Simulation summary

Formula	Space group	System	expt.	Theory	Remark	Result
rucklidgeite (PbBi$_{2}$Te$_{4}$)	#166	freestanding sheet, 2-layer-thick film	-	HSE06	-	EA 4.35 eV
β-Ga$_{2}$O$_{3}$	-	-	formation enthalpy = -1089.1 kJ/mol (β, monoclinic)	PBEsol	-	heat of formation -1.94 eV atom⁻¹
face-centered cubic Ru	-	(110) surface plane, film thickness 8.0 Å	-	EAM (force field)	-	γ$_{surf}$ 2.90 J/m2
Zr$_{3}$CN$_{2}$	#164	(10$\bar{1}$0) surface plane, film thickness 11.4 Å	-	PBE	doubtful	N(E) within ~0.2 eV of E$_{F}$ 0.337 states/eV per atom
In3PAsSb	Imm2	(100) surface, 8.7 Å film	-	LDA	doubtful: it includes the strain energy of another functional's geometry	γ$_{surf}$ 0.59 J/m2
InGaAlAs$_{3}$	#1	neutral Al antisite on the Ga site (site 2 of 2), supercell of 24 atoms	-	HSE06@PBE	-	calculated largest eigenvalue gap in the neighborhood of the Fermi level 0.986 eV; calculated energy gap between occupied and unoccupied states 0.986 eV
ordered GaAs$_{0.25}$Sb$_{0.75}$	#8	(010) surface plane, film thickness 6.4 Å	-	HSE06+D3(BJ)	-	ionisation energy 5.09 eV
ordered CuIn$_{0.5}$Al$_{1.5}$	#42	-	-	PET-OMat-S (machine-learned potential)	-	Hill shear modulus 21.43 GPa; Hill Young's modulus E$_{H}$ 59.16 GPa; Hill-averaged Poisson ratio 0.381; polycrystalline P-wave velocity 4.488 km/s; S-wave velocity of the polycrystalline material 1.970 km/s; Debye temperature Θ$_{D}$ from the average sound velocity 261.8 K
Co2NiSi6	P-3m1	-	-	r²SCAN	-	heat of formation -0.43 eV atom⁻¹
In$_{5}$GaP$_{6}$	#156	neutral vacancy on the In sublattice (site 3 of 5), relative to the pure elements, supercell of 36 atoms	-	PET-OMat-S+D3(BJ) (machine-learned potential)	-	E$_{form}$ 4.07 eV
VO$_{2}$(R)	-	(100) surface plane, film thickness 6.9 Å	VO2 (P21/c): work function = 4.81 eV	r²SCAN	-	work function φ 6.06 eV
ordered InAl$_{0.5}$Ga$_{2.5}$NAs$_{3}$	#8	-	-	PET-OMAD-S (machine-learned potential)	-	Hill shear modulus 38.50 GPa; Hill Young's modulus E$_{H}$ 98.71 GPa; ω$_{max}$(Γ) of the simulation cell 622.7 cm-1; ΔH$_{mix}$ relative to InGa$_{3}$NAs$_{3}$ (Pmm2) and InAl$_{3}$NAs$_{3}$ (Pmm2) -8.041 meV atom⁻¹
Bi$_{3}$Te$_{2}$Se	#156	neutral vacancy on the Bi sublattice (site 2 of 6), relative to the pure elements, supercell of 36 atoms	-	PET-OMat-S+D3(BJ) (machine-learned potential)	-	E$_{form}$ 1.41 eV
NbCo$_{3}$	#194	(0001) surface plane, film thickness 8.3 Å	-	r²SCAN	-	work function φ 5.04 eV
Ti2Nb3N5	P-6m2	-	-	PET-MAD-S 1.6 (machine-learned potential)	-	single-crystal elastic constant C44 153.6 GPa; Hill-averaged Poisson ratio 0.196
ordered InP$_{0.4}$As$_{0.2}$Sb$_{0.4}$	#160	(11$\bar{2}$0) surface plane, film thickness 4.4 Å	-	r²SCAN	-	EA 3.55 eV